Calculated properties

| Crystal | Space group | Functional | V/N [Å³ per atom] |
|---|---|---|---|
| NiCoFe$_{2}$ | Pmmm, No. 47 | MACE-MPA-0 (machine-learned potential) | 11 |